MgTiAu4 in Cmmm by PET-OMAD-S (machine-learned potential) => lowest ω$_{opt}$(Γ) (< 0 if imaginary) 23.56 cm-1
SeOF2 in P21/m, at 4 GPa by r2SCAN+D3(BJ) => lowest ω$_{opt}$(Γ) (< 0 if imaginary) 89.65 cm-1
PtPdNi$_{2}$Si$_{2}$ in P4mm by HSE06 => lowest ω$_{opt}$(Γ) (< 0 if imaginary) 110.9 cm-1
NaCd$_{2}$ScSe$_{3}$S in Cm by PBEsol => lowest ω$_{opt}$(Γ) (< 0 if imaginary) 41.98 cm-1, average electronic part of the relative permittivity 5.737, n$_{avg}$ (long-wavelength limit, mean over directions) 2.395
ZrPtGa in P6$_{3}$/mmc by BEEF-vdW => lowest ω$_{opt}$(Γ) (< 0 if imaginary) 66.84 cm-1
CrMn2Ru in Fm-3m, on the lattice of CrMn2Ni by PBEsol (remark: doubtful) => lowest ω$_{opt}$(Γ) (< 0 if imaginary) 195.2 cm-1
stannite Cu2ZnGeS4 in I-42m, -1.5% biaxial strain in the (001) plane by CHGNet 0.3.0 (machine-learned potential) => lowest ω$_{opt}$(Γ) (< 0 if imaginary) 54.57 cm-1
Ga$_{4}$AlP$_{2}$As$_{3}$ in R3m, (0001) in-plane biaxial strain of -3% by HSE06 => lowest ω$_{opt}$(Γ) (< 0 if imaginary) 47.65 cm-1
Sc2SbTe in R-3m by PBEsol => lowest ω$_{opt}$(Γ) (< 0 if imaginary) 119.9 cm-1, phonon-limited basal-plane resistivity at 300 K 23.06 μΩ-cm, ρ$_{ph}$(300 K) along c 25.14 μΩ-cm, electron-phonon interaction constant lambda 0.293, electron mean free path λ (300 K) 6.965 nm
KNaCdO$_{2}$ in C2/m by B3LYP => lowest ω$_{opt}$(Γ) (< 0 if imaginary) 52.90 cm-1
Sr2SnSe3 in P-3m1 by PET-OMat-S (machine-learned potential) => lowest ω$_{opt}$(Γ) (< 0 if imaginary) 39.80 cm-1
chalcopyrite copper gallium sulfide by r²SCAN => lowest ω$_{opt}$(Γ) (< 0 if imaginary) 83.68 cm-1